Simulation summary

Formula; Case; Method; Remark; Result
O2 on the α-quartz SiO2(10-10) surface with a vicinal silanol density of 7.6 per nm²; coverage 0.76 per nm², intact; HSE06-D3//r2SCAN+rVV10; the same calculation in r2SCAN+rVV10 missed its lab check; E_slab+ads − E_slab − E_ads,free -0.09 eV
Ni(tmeda)Cl2 adsorbed on Al/Ni-terminated NiAl(110) precovered with 11.0 H per nm²; 1.64 nm² cell, tmeda: tetramethylethylenediamine; rev-vdW-DF2; this method missed its lab check on clean surfaces; "chemisorption or physisorption energy (negative if bound) -1.80 eV; adsorption energy relative to that on the clean surface (positive = destabilized) -0.19 eV"
Mo(CO)6 adsorbed on Mo(321) precovered with 10.8 H per nm²; 1.67 nm² cell; r2SCAN+rVV10//rev-vdW-DF2; "the same calculation in rev-vdW-DF2 missed its lab check on clean surfaces; it may split as it lands"; chemisorption or physisorption energy (negative if bound) -4.16 eV
CH3CH2I adsorbed on Ru(0001) precovered with 2.9 CH2CHCH2 per nm²; 1.02 nm² cell; RPBE//rev-vdW-DF2; the same calculation in rev-vdW-DF2 missed its lab check on clean surfaces; "chemisorption or physisorption energy (negative if bound) 0.11 eV; adsorption energy relative to that on the clean surface (positive = destabilized) 0.56 eV"
MeOH adsorbed on Ge(111), with one H on each top Ge atom; coverage 0.80 per nm², intact; ωB97M-V//r2SCAN+rVV10; not checked against measurements; E_slab+ads − E_slab − E_ads,free -0.22 eV
RhCl(PF3)2 adsorbed on Rh(211) already carrying 4.5 Si adatoms per square nanometre; 1.78 nm² cell; optB88-vdW//rev-vdW-DF2; "the same calculation in rev-vdW-DF2 missed its lab check on clean surfaces; a bond is so stretched that an adsorbate may be little more than its pieces; it may split as it lands"; chemisorption or physisorption energy (negative if bound) -4.19 eV
Si(OEt)4 adsorbed on fluorinated bixbyite Y2O3(111), with 3.1 bridging F per nm²; coverage 0.52 per nm², intact; HSE06-D3//r2SCAN+rVV10; not checked against measurements; E_slab+ads − E_slab − E_ads,free -2.77 eV
TiCpCl3 adsorbed on Al-terminated Al3Ti(110) precovered with 2.9 CH3CH(CH2)CH3 per nm²; 1.4 nm² cell; optB88-vdW//rev-vdW-DF2; "the same calculation in rev-vdW-DF2 missed its lab check on clean surfaces; the program warned about an electronic state; the search may have missed a lower arrangement of the layer"; "chemisorption or physisorption energy (negative if bound) -1.16 eV; adsorption energy relative to that on the clean surface (positive = destabilized) -0.09 eV"
GaN(0001) with three F for every four top Ga atoms and adsorbed CF2; coverage 0.95 per nm², intact; RPBE-D3//r2SCAN+rVV10; "not checked against measurements; the slab has an unscreened polarization field; a bond of the surface opens"; E_slab+ads − E_slab − E_ads,free -1.07 eV